Computed values

LAK on r2SCAN geometries predicts that an O atom (bonded to 2 Ga and 2 Zn; 2.82 Å from the defect) at an O vacancy holding one H (charge -1; as H on metal; the missing O was bonded to 1 In, 1 Ga and 1 Zn; nearest metals In at 2.0 Å, Zn at 2.0 Å, Ga at 2.0 Å, Ga at 3.0 Å and Zn at 3.7 Å) in underdense amorphous InGaZnO₄ of density 4.75 g/cm³ (remark: such values missed their lab check; a learned potential made the glass; it may ionize in a larger cell; metals trap two of the electrons, and in HSE06 such forms are almost never as stable as charge +1) has a quadrupole coupling C_Q of ¹⁷O of -2.74 MHz.

r²SCAN gives an O atom (bonded to 1 In, 2 Ga and 1 Zn at 1.84 to 2.36 Å) in amorphous indium gallium zinc oxide with an atomic ratio of In:Ga:Zn = 4:2:3 (defect-free, quenched sample 1) (remark: such values missed their lab check; a learned potential made the glass; the sign means little, as η is near 1) a quadrupole coupling C_Q of ¹⁷O of 3.47 MHz and a field-gradient asymmetry η of 0.92.

r²SCAN gives an O atom (of a hydroxyl; neighbours Zn at 1.97 Å (which has 4 O), In at 2.23 Å (6 O), In at 2.30 Å (5 O); H at 0.987 Å; 0.99 Å from the defect) at interstitial H (charge -1; as a hydroxyl; nearest metals Zn at 2.5 Å, Ga at 2.8 Å, In at 2.8 Å, In at 3.0 Å and In at 3.0 Å) in amorphous indium gallium zinc oxide with an atomic ratio of In:Ga:Zn = 2:1:1 (remark: such values missed their lab check; a learned potential made the glass; it may ionize in a larger cell; metals trap two of the electrons, and in HSE06 such forms are almost never as stable as charge +1) a quadrupole coupling C_Q of ¹⁷O of -5.55 MHz and a field-gradient asymmetry η of 0.08.

r²SCAN gives an O atom (bonded to 1 In and 3 Zn; 3.29 Å from the defect) at interstitial H (charge +1; as a hydroxyl; nearest metals Zn at 2.2 Å, Zn at 2.3 Å, In at 2.4 Å, Zn at 2.8 Å and In at 2.9 Å) in amorphous In-Zn oxide (In:Zn = 1:1) (remark: such values missed their lab check; a learned potential made the glass) a quadrupole coupling C_Q of ¹⁷O of -2.22 MHz and a field-gradient asymmetry η of 0.14.

LAK on r2SCAN geometries gives an O atom (bonded to 1 In and 2 Ga at 1.83 to 2.05 Å) in In-Ga-O in the amorphous phase (In:Ga at. ratio 1:1) (defect-free, quenched sample 4) (remark: such values missed their lab check; a learned potential made the glass) a quadrupole coupling C_Q of ¹⁷O of 5.50 MHz.

HSE06 on r2SCAN geometries predicts that an O atom (bonded to 2 In and 2 Ga; 3.99 Å from the defect) at interstitial H (charge -1; as H on metal; nearest metals Ga at 1.8 Å, In at 2.0 Å, Ga at 2.8 Å, Ga at 3.0 Å and Ga at 3.2 Å) in amorphous In-Ga-Zn oxide (In:Ga:Zn = 2:3:1) (remark: such values missed their lab check; a learned potential made the glass; usually not the lowest form at this charge) has a quadrupole coupling C_Q of ¹⁷O of 2.28 MHz.

HSE06 on r2SCAN geometries predicts that an O atom (bonded to 2 In and 1 Zn; 3.38 Å from the defect) at interstitial H (charge -1; as H on metal; nearest metals Ga at 1.6 Å, In at 2.5 Å, Zn at 3.3 Å, Zn at 3.3 Å and In at 3.3 Å) in amorphous indium gallium zinc oxide with an atomic ratio of In:Ga:Zn = 2:2:1 (remark: such values missed their lab check; a learned potential made the glass; usually not the lowest form at this charge) has a quadrupole coupling C_Q of ¹⁷O of 4.98 MHz.

HSE06 on r2SCAN geometries predicts that an O atom (bonded to 1 In, 1 Ga and 1 Zn; 2.77 Å from the defect) at an O vacancy holding one H (charge +1; as H on metal; the missing O was bonded to 4 In; nearest metals In at 2.1 Å, In at 2.3 Å, In at 2.3 Å, In at 2.5 Å and Ga at 3.5 Å) in amorphous In-Ga-Zn oxide (In:Ga:Zn = 3:1:2) (remark: such values missed their lab check; a learned potential made the glass) has a quadrupole coupling C_Q of ¹⁷O of 5.61 MHz.

HSE06 on r2SCAN geometries gives an O atom (bonded to 1 In and 3 Zn at 1.97 to 2.11 Å) in In-Zn-O in the amorphous phase (In:Zn at. ratio 1:3) (defect-free, quenched sample 1) (remark: such values missed their lab check; a learned potential made the glass) a quadrupole coupling C_Q of ¹⁷O of -2.55 MHz.

LAK on r2SCAN geometries predicts that an O atom (bonded to 3 In and 1 Ga; 2.52 Å from the defect) at interstitial H (charge +1; as a hydroxyl; nearest metals In at 2.5 Å, Ga at 2.6 Å, In at 2.7 Å, In at 2.7 Å and In at 2.8 Å) in amorphous indium gallium zinc oxide with an atomic ratio of In:Ga:Zn = 3:1:1 (remark: such values missed their lab check; a learned potential made the glass) has a quadrupole coupling C_Q of ¹⁷O of -2.93 MHz.

HSE06 on r2SCAN geometries predicts that an O atom (bonded to 1 In and 3 Zn; 3.66 Å from the defect) at an O vacancy holding one H (charge +1; as H on metal; the missing O was bonded to 1 Ga and 2 Zn; nearest metals Zn at 1.9 Å, Ga at 1.9 Å, Zn at 2.3 Å, Zn at 3.5 Å and In at 3.6 Å) in amorphous indium gallium zinc oxide with an atomic ratio of In:Ga:Zn = 1:1:4 (remark: such values missed their lab check; a learned potential made the glass; the sign means little, as η is near 1) has a quadrupole coupling C_Q of ¹⁷O of -2.57 MHz.

r²SCAN predicts that an O atom (bonded to 3 In at 2.11 to 2.18 Å) in amorphous In2O3 (defect-free, quenched sample 1) (remark: such values missed their lab check; a learned potential made the glass) has a quadrupole coupling C_Q of ¹⁷O of 4.50 MHz and a field-gradient asymmetry η of 0.61.